| Formula | Space group | Functional | Result | expt. |
|---|---|---|---|---|
| tetragonal ZrCo$_2$Al$_5$ | I4/mmm | r2SCAN | average Bader volume per Zr atom 16.4 Å^3; average Bader volume per Co atom 21.1 Å^3; average Bader volume per Al atom 11.2 Å^3 | - |
| monoclinic Hg$_2$BrF | Cm | r2SCAN+rVV10 | electron effective mass at 4° from the normal to the bc plane 0.35 m_e; electron effective mass along b 0.86 m_e; m$_e$* (4° from [001]) 0.87 m_e | - |
| SrFeSi | P4/nmm | r2SCAN+rVV10 | V$_{zz}$ at the Sr nucleus -2.40 ×10²¹ V/m²; EFG asymmetry parameter η at the Sr site 0.02; absolute value of eQV_zz/h at the strontium nucleus 17.7 MHz; maximum strontium nuclear quadrupole resonance (NQR) frequency 2.95 MHz; V$_{zz}$ at the Fe nucleus 1.86 ×10²¹ V/m²; EFG asymmetry parameter η at the Fe site 0.64 | - |
| monoclinic Na$_4$PdGeO$_6$ | C2 | r2SCAN | 2p orbital population per O atom (occupied states) 5.1; normalized first moment of the occupied O 2p projected density of states about the VBM -2.35 eV | - |
| trigonal PbMnTeO$_6$ | P312 | r2SCAN+U | formation energy from the elements -1.53 eV/atom | - |
| tetragonal cadmium selenide | I4/m | HSE06 | computed E$_g$^dir 1.69 eV; computed E$_g$^SOC 1.64 eV | CdSe (hexagonal, P63mc): band gap = 1.7 eV; CdSe (hexagonal, point group 6mm): band gap = 1.75 eV (single crystal, 298 K, direct) |
| tetragonal Ni$_2$Pt$_3$Cu | P4/mmm | r2SCAN | avg. Im ε$_{inter}$ for λ from 800 to 2500 nm 49 | - |
| C16H12Ag2N8 | P-1 | r2SCAN+rVV10 | CBM effective mass 8.30 m_e | - |
| CaAg5SbO6 | P-31c | r2SCAN | V$_{zz}$ at the Ca nucleus 3.35 ×10²¹ V/m²; EFG asymmetry parameter η at the Ca site 0.00; absolute value of eQV_zz/h at the calcium nucleus 3.30 MHz; maximum calcium nuclear quadrupole resonance (NQR) frequency 0.708 MHz; V$_{zz}$ at the Sb nucleus -0.119 ×10²¹ V/m²; EFG asymmetry parameter η at the Sb site 0.00 | - |
| triclinic CsHgAsO$_4$ | P$\bar{1}$ | r2SCAN | CBM effective mass 0.60 m_e | - |
| Y2TeSeS | C2/m | r2SCAN+rVV10 | absolute value of eQV_zz/h at the sulfur nucleus 1.13 MHz; maximum sulfur nuclear quadrupole resonance (NQR) frequency 0.607 MHz | - |
| orthorhombic Ni$_3$Si$_2$ | Cmcm | r2SCAN | average net Bader charge per Ni atom -0.34 e; average net Bader charge per Si atom 0.51 e | - |
| monoclinic NaZnF$_4$ | P2$_1$/c | r2SCAN | energy above hull (E$_{hull}$) 19 meV per atom; cohesion energy 3.31 eV/atom; mass per unit volume 3.62 g/cc | - |
| cubic Sc$_2$RuCu | Fm$\bar{3}$m | r2SCAN | mean atomic volume 16.5 Å3/atom | - |
| triclinic C$_6$H$_{16}$FeN$_2$O$_6$P$_2$ | P$\bar{1}$ | r2SCAN+rVV10 | electron effective mass m$_n$* (density of states) 20 m_e; 300 K effective density of conduction-band states N$_C$ 2.3e+21 per cm³; energy separation to the next conduction band 0.01 eV; m$_h$* 26 m_e; hole DOS effective mass 14 m_e; effective density of states in the valence band at 300 K 1.3e+21 per cm³ | - |
| triclinic Li$_2$SrPaBr$_8$ | P$\bar{1}$ | r2SCAN+rVV10 | mean atomic volume 32.3 Å3/atom | - |